DFT results

[DD-r2SCAN] monoclinic HfO2 (No. 14), iridium in an interstitial position, net magnetization 1 μB (q = +2), 0 μB (q = +1) (remark: such barriers missed their lab check, and real ones can be far lower): electron capture barrier E_b (classical, CCD, initial charge state q = +2) = 1.70 eV, Marcus barrier height for electron trapping at the defect with charge +2 = 1.94 eV
[HISS] InGaZnO4 (P2/m), Ag on Ga's site, with its cations ordered, net spin 1 μB at charge -1 and 0 μB at charge -2 (remark: such barriers missed their lab check, and real ones can be far lower): electron capture barrier E_b (classical, CCD, initial charge state q = -1) = 0.03 eV, Marcus barrier height for electron trapping at the defect with charge -1 = 0.04 eV, ΔE_b for hole capture, q = -2 (classical, from potential energy curves along the configuration coordinate) = 0.75 eV, Marcus barrier height for hole trapping at the defect with charge -2 = 0.61 eV
[DD-r2SCAN] 4H-SiC, carbon-site beryllium, at a cubic (k) C lattice site, total spin moment 1 μB in the +3 charge state and 0 μB in the +2 charge state (remark: it has rearranged away from the named sites; a lower electronic state was found; from an extrapolated curve; such barriers missed their lab check, and real ones can be far lower): electron capture barrier E_b (classical, CCD, initial charge state q = +3) = 1.45 eV
[r2SCAN] diamond cubic Si, chlorine in an interstitial position next to a substitutional sulfur impurity, net magnetization 0 μB (q = +1), 1 μB (q = 0) (remark: it has rearranged away from the named sites; one vibration describes it poorly; from an extrapolated curve; such barriers missed their lab check, and real ones can be far lower): electron capture barrier E_b (classical, CCD, initial charge state q = +1) = 0.03 eV, Marcus barrier height for electron trapping at the defect with charge +1 = 0.03 eV
[DD-r2SCAN] cubic In2O3, indium-site nickel, 6-coordinate In site, mean In–O bond length 2.18 Å, spin-only moments 1 μB (charge 0) and 2 μB (charge -1) (remark: such barriers missed their lab check, and real ones can be far lower): electron capture barrier E_b (classical, CCD, initial charge state q = 0) = 0.10 eV, Marcus barrier height for electron trapping at the defect with charge 0 = 0.19 eV
[HISS] zinc-blende InP (No. 216), indium-site lithium, net magnetization 1 μB (q = -1), 0 μB (q = -2) (remark: such barriers missed their lab check, and real ones can be far lower): electron capture barrier E_b (classical, CCD, initial charge state q = -1) = 0.20 eV
[HISS] β-Si3N4, silicon-site bismuth, net spin moment: 1 μB for charge 0, 0 μB for charge -1, metastable defect configuration for charge 0 (remark: it has rearranged away from the named sites; one charge is never the lowest (negative U); such barriers missed their lab check, and real ones can be far lower): ΔE_b for hole capture, q = -1 (classical, from potential energy curves along the configuration coordinate) = 0.50 eV, Marcus barrier height for hole trapping at the defect with charge -1 = 0.39 eV
[r2SCAN] α-Al2O3 (R-3c), Ru on Al's site, net spin 0 μB at charge -1 and 1 μB at charge -2 (remark: one charge is never the lowest (negative U); from an extrapolated curve; such barriers missed their lab check, and real ones can be far lower): electron capture barrier E_b (classical, CCD, initial charge state q = -1) = 0.36 eV, Marcus barrier height for electron trapping at the defect with charge -1 = 0.35 eV
[DD-r2SCAN] α-quartz SiO2, silicon-site phosphorus, net magnetization 0 μB (q = +1), 1 μB (q = 0) (remark: one charge is never the lowest (negative U); the carrier changes its orbital on the way; from an extrapolated curve; such barriers missed their lab check, and real ones can be far lower): electron capture barrier E_b (classical, CCD, initial charge state q = +1) = 0.31 eV, Marcus barrier height for electron trapping at the defect with charge +1 = 0.24 eV, Marcus barrier height for hole trapping at the defect with charge 0 = 0.85 eV
[HSE06] wurtzite GaN (No. 186), gallium-site antimony, net magnetization 0 μB (q = +2), 1 μB (q = +1) (remark: from an extrapolated curve; such barriers missed their lab check, and real ones can be far lower): electron capture barrier E_b (classical, CCD, initial charge state q = +2) = 0.00 eV, Marcus barrier height for electron trapping at the defect with charge +2 = 0.00 eV, Marcus barrier height for hole trapping at the defect with charge +1 = 1.28 eV
[DD-r2SCAN] diamond-cubic Ge, gallium–vacancy pair, net magnetization 1 μB (q = -2), 0 μB (q = -3) (remark: depends on the cell's size; such barriers missed their lab check, and real ones can be far lower): electron capture barrier E_b (classical, CCD, initial charge state q = -2) = 0.01 eV, Marcus barrier height for electron trapping at the defect with charge -2 = 0.03 eV
[r2SCAN] cubic Y2O3, vacant oxygen site, net magnetization 1 μB (q = +1), 0 μB (q = 0) (remark: such barriers missed their lab check, and real ones can be far lower): electron capture barrier E_b (classical, CCD, initial charge state q = +1) = 0.10 eV, Marcus barrier height for electron trapping at the defect with charge +1 = 0.08 eV